crystal; symmetry; method; remark; calculated separation of the self-trapped hole level from the CBM (any SOC correction included in the gap) [eV]
orthorhombic Tl2SeO4; Pnma; derived from HSE06, and from the study of self-trapping (r2SCAN+rVV10, with the carrier's self-interaction removed), with any spin-orbit correction; -; 2.05
spinel ZnGa2O4; -; derived from HSE06, and from the study of self-trapping (r2SCAN, with the carrier's self-interaction removed), with any spin-orbit correction; -; 3.44
orthorhombic AgC3ON3; Pbca; derived from HSE06, and from the study of self-trapping (r2SCAN, with the carrier's self-interaction removed), with any spin-orbit correction; -; 2.57
delafossite YCuO2; R-3m; derived from HSE06, and from the study of self-trapping (r2SCAN+rVV10, with the carrier's self-interaction removed), with any spin-orbit correction; -; 3.25
Tm3Ga5O12; Ia-3d; derived from HSE06+D3, and from the study of self-trapping (r2SCAN, with the carrier's self-interaction removed), with any spin-orbit correction; 4f levels left out; 3.35
monoclinic Zn5Al2S8; C2; derived from HSE06, and from the study of self-trapping (r2SCAN, with the carrier's self-interaction removed), with any spin-orbit correction; -; 2.56
γ-Mg2GeO4; -; derived from HSE06, and from the study of self-trapping (r2SCAN+rVV10, with the carrier's self-interaction removed), with any spin-orbit correction; -; 3.39
PX-phase PbTiO3; -; derived from HSE06, and from the study of self-trapping (r2SCAN, with the carrier's self-interaction removed), with any spin-orbit correction; -; 2.19